Computed values

1. bare Cu(100) surface, HfCl4 adsorbed on a full inhibitor layer of butanethiol (bound by BuSH → C4H9S* + ½ H2; 5.9 per nm²), less one molecule per cell,, supercell area 1.01 nm², p_gas = 10 Pa: transition-state theory on optB88-vdW//r2SCAN+rVV10 (remark: not checked against measurements; the adsorbed precursor has a lower state, perhaps behind a barrier; the reference layer relaxed to a lower form; with estimated vibrations) log10 of the equilibrium fractional coverage by the intact molecule, ignoring reactions (250 °C) -7.8
2. bare Ru(0001) surface, bis(cyclopentadienyl)cobalt adsorbed on a full inhibitor layer of (dimethylamino)trimethylsilane (bound by SiMe3(NMe2) → SiC5H14N* + ½ H2; 1.9 per nm²), less one molecule per cell,, supercell area 1.57 nm², p_gas = 10 Pa: transition-state theory on optB88-vdW//r2SCAN+rVV10 (remark: not checked against measurements; with estimated vibrations) log10 of the equilibrium fractional coverage by the intact molecule, ignoring reactions (250 °C) -0.4
3. amorphous SiO2 with 4.1 OH per nm², MoO2Cl2 adsorbed on a full inhibitor layer of (dimethylamino)dimethyl(octyl)silane (bound by SiMe2(nOct)(NMe2) + H* → SiC10H23* + C2H7N; 2.8 per nm²), less one molecule per cell,, 1.45 nm² cell, gas at 10 Pa: transition-state theory on optB88-vdW//r2SCAN+rVV10 (remark: not checked against measurements; one patch of a glass that a learned potential made; the reference layer relaxed to a lower form; the slab has a lower form; with estimated vibrations) log10 of the equilibrium fractional coverage by the intact molecule, ignoring reactions (400 °C) -8.7
4. amorphous HfO₂ surface bearing 6.7 OH groups per nm², H2O adsorbed on a full inhibitor layer of butyl(dimethylamino)dimethylsilane (bound by SiMe2(nBu)(NMe2) + H* → SiC6H15* + C2H7N; 2.5 per nm²), supercell area 1.19 nm², p_gas = 10 Pa: transition-state theory on optB88-vdW//r2SCAN+rVV10 (remark: r2SCAN+rVV10 missed its lab check on layers' densities and losses; one patch of a glass that a learned potential made) log10 of the equilibrium fractional coverage by the intact molecule, ignoring reactions (250 °C) -3.3
5. Cl/NH-terminated β-Si₃N₄(0001) (6.0 Cl nm⁻², 6.0 NH nm⁻²), MoF6 adsorbed, supercell area 1.50 nm², p_gas = 10 Pa: transition-state theory on r2SCAN+rVV10 (remark: not checked against measurements) log10 of the equilibrium fractional coverage by the intact molecule, ignoring reactions (250 °C) -9.7
6. Cu2O(100) with 5.6 bridging OH per nm² (a model of copper's native oxide), carrying the product of Mo(C6H6)2 → C12H11Mo* + H* (by C-H scission), H2 adsorbed, 1.43 nm² cell, gas at 10 Pa: transition-state theory on HSE06-D3(BJ)//r2SCAN+rVV10 (remark: not checked against measurements; the precursor's own reaction is doubtful) log10 of the equilibrium fractional coverage by the intact molecule, ignoring reactions (250 °C) -7.6
7. OH/4H-SiC(0001) (one OH on every first-layer Si), bis(cyclopentadienyl)ruthenium adsorbed, supercell area 0.98 nm², p_gas = 10 Pa: transition-state theory on ωB97M-V//r2SCAN+rVV10 (remark: not checked against measurements; on the hexagonally stacked one of this polytype's two terraces) log10 of the equilibrium fractional coverage by the intact molecule, ignoring reactions (250 °C) -7.1
8. bare W(110), trimethylaluminium adsorbed on a full inhibitor layer of aniline (bound by aniline → C6H6N* + ½ H2; 2.7 per nm²), less one molecule per cell,, 1.48 nm² cell, gas at 10 Pa: transition-state theory on r2SCAN+rVV10 (remark: not checked against measurements; with estimated vibrations) log10 of the equilibrium fractional coverage by the intact molecule, ignoring reactions (250 °C) 0.0
9. TiN(111), with a full layer of O in the places of the next N, and H on one O in three, carrying the product of O-H* + Mo(NMe2)4 → O-Mo(NMe2)3* + HNMe2, H2 adsorbed, supercell area 0.93 nm², p_gas = 10 Pa: transition-state theory on rev-vdW-DF2//r2SCAN+rVV10 (remark: not checked against measurements; the precursor's own reaction is doubtful) log10 of the equilibrium fractional coverage by the intact molecule, ignoring reactions (250 °C) -7.6
10. Si(100)-(2×1), with one H on each dimer atom, carrying the product of Mo(cht)(CO)3 → Mo(cht)(CO)2* + CO, H2 adsorbed, supercell area 1.18 nm², p_gas = 10 Pa: transition-state theory on rev-vdW-DF2//r2SCAN+rVV10 (remark: not checked against measurements) log10 of the equilibrium fractional coverage by the intact molecule, ignoring reactions (250 °C) -7.3
11. amorphous TiO2 with 4.1 OH per nm², TiCl4 adsorbed on a full inhibitor layer of (dimethylamino)trimethylsilane (bound by SiMe3(NMe2) + H* → SiC3H9* + C2H7N; 3.4 per nm²), less one molecule per cell,, 1.46 nm² cell, gas at 10 Pa: transition-state theory on optB88-vdW//r2SCAN+rVV10 (remark: not checked against measurements; it binds more strongly between the inhibitors; one patch of a glass that a learned potential made; rates may be too high at low temperature; with estimated vibrations) log10 of the equilibrium fractional coverage by the intact molecule, ignoring reactions (250 °C) -4.7
12. Ru(0001) surface covered by disordered RuO₂ with 3.8 OH/nm² (Ru native-oxide model), tetrakis(dimethylamido)hafnium adsorbed on a full inhibitor layer of pyridine (bound by pyridine → pyridine*; 1.9 per nm²), less one molecule per cell,, supercell area 1.57 nm², p_gas = 10 Pa: transition-state theory on r2SCAN+rVV10 (remark: not checked against measurements; one patch of a glass that a learned potential made; with estimated vibrations) log10 of the equilibrium fractional coverage by the intact molecule, ignoring reactions (250 °C) -0.1
13. 0.50 ML O/Mo(110) in the (2×1) phase (3-fold hollow sites), MoCl5 adsorbed on a full inhibitor layer of butanethiol (bound by BuSH → C4H9S* + ½ H2; 5.0 per nm²), supercell area 1.82 nm², p_gas = 10 Pa: transition-state theory on optB88-vdW//r2SCAN+rVV10 (remark: not checked against measurements; each molecule is taken to wait as the bound ion; the adsorbed precursor is ionized, so this holds only at about one per cell; with estimated vibrations) log10 of the equilibrium fractional coverage by the intact molecule, ignoring reactions (400 °C) -2.2
14. amorphous Al2O3 with 7.2 OH per nm², diethylzinc adsorbed on a full inhibitor layer of (dimethylamino)trimethylsilane (bound by SiMe3(NMe2) + H* → SiC3H9* + C2H7N; 2.7 per nm²), 1.11 nm² cell, gas at 10 Pa: transition-state theory on rev-vdW-DF2//r2SCAN+rVV10 (remark: not checked against measurements; one patch of a glass that a learned potential made; the slab has a lower form; with estimated vibrations) log10 of the equilibrium fractional coverage by the intact molecule, ignoring reactions (250 °C) -7.8
15. hydroxylated wz-ZnO(0001) slab with a bridging OH surface density of 5.6 nm⁻², tetrakis(dimethylamido)hafnium adsorbed on a full inhibitor layer of (dimethylamino)trimethylsilane (bound by SiMe3(NMe2) + H* → SiC3H9* + C2H7N; 2.8 per nm²), less one molecule per cell,, supercell area 1.44 nm², p_gas = 10 Pa: transition-state theory on r2SCAN+rVV10 (remark: not checked against measurements; the polar slab has an unscreened field; with estimated vibrations) log10 of the equilibrium fractional coverage by the intact molecule, ignoring reactions (250 °C) -2.1
16. hydroxylated monoclinic ZrO2(-111), with 4.5 bridging OH per nm², carrying the product of O-H* + Ru(dmpd)2 → O-Ru(dmpd)* + Hdmpd, H2 adsorbed, supercell area 1.33 nm², p_gas = 10 Pa: transition-state theory on HSE06-D3(BJ)//r2SCAN+rVV10 (remark: not checked against measurements; includes a rearrangement of the surface; the precursor's own reaction is doubtful) log10 of the equilibrium fractional coverage by the intact molecule, ignoring reactions (250 °C) -6.5